MoNF (space group Pc)
functional: r²SCAN
net magnetic moment: 0.00 μB per atom

Cr<sub>2</sub>PN<sub>3</sub> (space group #36)
functional: r²SCAN
formation energy: -0.50 eV per atom

In<sub>7</sub>GaP<sub>8</sub> (space group #216)
functional: perturbation theory (r2SCAN)
electronic permittivity, as AMSET was given it: 9.7

CaBe<sub>2</sub>N<sub>2</sub> (space group #140)
functional: HSE06
theoretical band gap: 3.68 eV